Crystal & Symmetry & Case & Functional & Remark & Result \\
\hline
VSnH(11$\bar{2}$0) surface & P$\bar{6}$m2 & film thickness 4.9 Å & DFT-PBEsol & - & slab thickness between the outermost nuclei 3.245 Å; shortest nearest-neighbor distance 1.691 Å \\
LaH$_2$F(11$\bar{2}$0) surface & P6/mmm & film thickness 4.1 Å & DFT-PBEsol & - & slab thickness between the outermost nuclei 2.381 Å; shortest nearest-neighbor distance 2.220 Å \\
TaWN$_2$(11$\bar{2}$0) surface & P3m1 & film thickness 6.1 Å & DFT-PBEsol & - & slab thickness between the outermost nuclei 4.937 Å \\
α-cesium hydrogen fluoride(100) surface & - & film thickness 6.1 Å & DFT-PBEsol & - & slab thickness between the outermost nuclei 4.390 Å; shortest nearest-neighbor distance 1.091 Å \\
CoPtAuCu(110) surface & Pmm2 & film thickness 8.9 Å & DFT-PBE & - & slab thickness between the outermost nuclei 6.943 Å \\
Rb$_4$HCl$_3$(110) surface & P4/mmm & film thickness 6.5 Å & DFT-PBEsol & - & slab thickness between the outermost nuclei 3.279 Å; shortest nearest-neighbor distance 2.830 Å \\
Sr$_2$FeH$_6$(111) surface & Fm$\bar{3}$m & film thickness 12.9 Å & DFT-PBE & doubtful & slab thickness between the outermost nuclei 10.59 Å; shortest nearest-neighbor distance 1.617 Å \\
cotunnite-type calcium dihydride(010) surface & - & film thickness 5.3 Å & DFT-PBEsol & - & slab thickness between the outermost nuclei 4.253 Å; shortest nearest-neighbor distance 2.086 Å \\
SrCaOsH6 & F-43m & (110) surface, 7.8 Å film & DFT (r2SCAN) & - & slab thickness between the outermost nuclei 7.493 Å; shortest nearest-neighbor distance 1.713 Å \\
trigonal tellurium(10$\bar{1}$1) surface & P3$_1$21 & film thickness 8.4 Å & DFT-PBEsol & - & slab thickness between the outermost nuclei 8.853 Å \\
Mg$_2$CdHg$_2$S$_5$(100) surface & I$\bar{4}$m2 & film thickness 8.2 Å & DFT (LDA) & doubtful: the cells may differ in a second way, such as a distortion that only some of them made, so their differences needn't come from the stated change & slab thickness between the outermost nuclei 7.440 Å \\
CsRbH$_2$(11$\bar{2}$0) surface & R$\bar{3}$m & film thickness 8.8 Å & DFT-PBE & - & slab thickness between the outermost nuclei 6.764 Å; shortest nearest-neighbor distance 2.831 Å \\